V4AgGaC2 [P-6m2] | r2SCAN | states at the Fermi level per eV per atom of its element (V 3d) 0.90 | states at the Fermi level per eV per atom of its element (Ag 4d) 0.077 | states at the Fermi level per eV per atom of its element (Ga 4s) 0.004 | states at the Fermi level per eV per atom of its element (Ga 4p) 0.085 | states at the Fermi level per eV per atom of its element (C 2p) 0.035
La3ScSb5 [P63/mcm] | r2SCAN+rVV10 | band centre from the Fermi level (filled shells, Sb 5s) -8.91 eV | electrons per atom (filled shells, Sb 5p) 3.5 | band centre from the Fermi level (filled shells, Sb 5p) -2.14 eV
RbCuMnS3 [P21/m] | r2SCAN | field gradient Vzz (Rb) -4.83 ×10²¹ V/m² | field gradient's asymmetry (Rb) 0.93 | quadrupole coupling size (Rb) 15.6 MHz | highest NQR line (Rb) 8.85 MHz | field gradient Vzz (Cu) 1.94 ×10²¹ V/m² | field gradient's asymmetry (Cu) 0.48
nickel digermanide (NiGe₂) [#12] | r2SCAN | width of hyperbolic range 0.00 eV | mean interband ε2 from 800 to 2500 nm 38
Sr2U3S8 [C2/m] | r2SCAN+rVV10 | mean Bader basin volume (Sr) 20.6 Å³ | mean Bader basin volume (U) 19.7 Å³ | mean Bader basin volume (S) 34.1 Å³
CsCeSeF₂ [#63] | r2SCAN+rVV10 | electrons per atom (filled shells, Cs 5p) 5.9 | band centre from the Fermi level (filled shells, Cs 5p) -8.68 eV | electrons per atom (filled shells, Ce 5d) 1.2 | band centre from the Fermi level (filled shells, Ce 5d) -4.22 eV | electrons per atom (filled shells, Ce 4f) 1.2 | band centre from the Fermi level (filled shells, Ce 4f) -0.48 eV
NaZn(SO₄)F [#15] | r2SCAN with spin–orbit coupling | valence spin splitting 0.00 meV | valence spin splitting coefficient α 0.00 eV Å | conduction spin splitting 0.00 meV | conduction spin splitting coefficient α 0.00 eV Å
vanadium tungsten molybdenum carbide (V₂WMoC₃) [#8] | r2SCAN | interband ε2 (3 eV) 17 | interband ε2 (5 eV) 12
Ba₆AgIn₅ intermetallic [#65] | r2SCAN | nearest neighbours (Ba–In) 3.57 Å | nearest neighbours (Ba–Ag) 3.60 Å
Ca₅LaTl₆ intermetallic [#65] | r2SCAN | field gradient Vzz (La) -1.65 ×10²¹ V/m² | field gradient's asymmetry (La) 0.74 | quadrupole coupling size (La) 8.21 MHz | highest NQR line (La) 1.66 MHz
Sr2RhNbO6 [R-3] | r2SCAN | mean Bader basin volume (Sr) 15.8 Å³ | mean Bader basin volume (Rh) 11.2 Å³ | mean Bader basin volume (Nb) 8.7 Å³ | mean Bader basin volume (O) 12.3 Å³
BaRuInGa₂ intermetallic [#123] | r2SCAN | mean Bader basin volume (Ba) 28.2 Å³ | mean Bader basin volume (Ru) 22.4 Å³ | mean Bader basin volume (In) 26.1 Å³ | mean Bader basin volume (Ga) 22.4 Å³
BaSr4Ti5O15 [P4/mmm] | r2SCAN shifted to the HSE06 gap | onset of direct absorption at 1 per μm 3.65 eV | theoretical onset above band gap 0.36 eV | onset of direct absorption at 10 per μm 4.02 eV | direct absorption at 589 nm 0.00 per μm | efficiency of an ideal solar cell 0.5 μm thick by direct absorption 0.6 %
lanthanum palladium germanide (La₈PdGe₂) [#12] | r2SCAN | states at the Fermi level per eV per atom of its element (La 5d) 0.98 | states at the Fermi level per eV per atom of its element (La 4f) 0.11 | states at the Fermi level per eV per atom of its element (Pd 4d) 0.15 | states at the Fermi level per eV per atom of its element (Ge 4s) 0.025 | states at the Fermi level per eV per atom of its element (Ge 4p) 0.22
potassium cerium plutonium sulfide (K₄CePu₃S₈) [#166] | r2SCAN+rVV10 shifted to the HSE06 gap | refractive index at 589 nm (across c) 2.39 | refractive index at 589 nm (along c) 2.05
yttrium copper silicide (YCuSi₂) [#63] | r2SCAN | nearest neighbours (Si–Si) 2.32 Å | nearest neighbours (Cu–Si) 2.36 Å | nearest neighbours (Y–Si) 3.04 Å